Simulation summary

gas-phase silylation WH2Cp2 + SiH2Cl2 → WH(SiHCl2)Cp2 + H2 by r2SCAN-D4//ωB97X-D3(BJ) (remark: not checked against measurements) => reaction enthalpy at 298 K -56.2 kJ/mol
non-crystalline In2O3, O atom (bonded to 4 In at 2.13 to 2.28 Å), pristine, quenched model 2 by r2SCAN with semicore states (remark: such values missed their lab check; a learned potential made the glass) => quadrupole coupling C_Q of ¹⁷O -1.49 MHz
initially bare Ru(0001), after adsorbing 7.9 O per nm², 0.76 nm² cell by r2SCAN+rVV10 (remark: this method missed its lab check on level shifts) => work function 5.89 eV, change in work function from the unmodified surface 0.81 eV
beta-Si3N4 (P63/m), In on Si's site, charge -3, In relaxed off the site, like an interstitial beside a vacancy, no free-carrier scattering, 1e20 defects/cm³ by PBEsol (partly with r2SCAN force constants) + T-matrix and Boltzmann transport (remark: the same calculation in r2SCAN missed its lab check on dopants that give free carriers; the defect's scattering is probably a little low; this method makes the pure crystal's conductivity far too high) => mean phonon-defect scattering rate from the force-constant change alone (2 THz) 1.3 ns⁻¹, mean phonon-defect scattering rate from the force-constant change alone (3 THz) 16 ns⁻¹, mean phonon-defect scattering rate from the force-constant change alone (4 THz) 34 ns⁻¹, mean phonon-defect scattering rate from the force-constant change alone (6 THz) 160 ns⁻¹, mean phonon-defect scattering rate from the force-constant change alone (8 THz) 220 ns⁻¹, mean phonon-defect scattering rate from the force-constant change alone (12 THz) 210 ns⁻¹
wurtzite gallium nitride (P63mc), iridium interstitial defect (Ir_{i}), spin magnetic moments of 0 and 1 μB in charge states +1 and 0, respectively by HISS (remark: a lower electronic state was found; such barriers missed their lab check, and real ones can be far lower) => classical capture barrier from the configuration-coordinate curves (hole capture at charge 0) 1.32 eV, Marcus capture barrier (hole capture at charge 0) 0.39 eV
4H-silicon carbide (P63mc), boron–fluorine defect pair (B_{C}–F_{C}), 4H polytype, charge +2, on the C site with 4 Si at 1.89 Å and the C site with 4 Si at 1.88 to 1.90 Å, atom: F with 3 Si at 1.82 to 2.30 Å, part of the defect by PBEsol ΔSCF on r2SCAN geometries (remark: such values missed their lab check, which had only other elements) => core-level F 1s binding-energy shift (relative to F on C's site at charge +1) 0.36 eV
clean W(110), Mo(CO)6 adsorbed on a full inhibitor layer of isopropanol (bound by iPrOH → C3H7O* + ½ H2; 4.0 per nm²), 1.48 nm² periodic slab model by r2SCAN+rVV10 (remark: it binds more strongly between the inhibitors) => shortest distance from the molecule's O to an inhibitor's H 2.57 Å, height of the precursor's Mo above the undisturbed layer's top heavy atom 2.9 Å, net Bader charge of the adsorbed molecule -0.07 e
In-substituted m-phase ZrO2 (P21/c) with an In cation fraction of 12.5% and a compensating O-vacancy fraction of 3.12%, zero stress, one Zr28In4O62 special quasirandom structure (SQS) by HSE06 on r2SCAN+rVV10 geometries (remark: not checked against measurements) => energy relative to the polar Pca21 phase -61.4 meV per formula unit